Calculated properties

[r2SCAN, quasi-harmonic to first order] Ta5Mo [P4/mmm]: r2SCAN-calculated average linear thermal expansivity at T = 300 K = 6.4 ppm/K, average linear thermal expansion coefficient from 300 to 1000 K calculated with r2SCAN = 6.7 ppm/K, Grüneisen γ (300 K, r²SCAN) = 1.73, (∂P/∂T)_V at 300 K (r2SCAN) = 4.03 MPa/K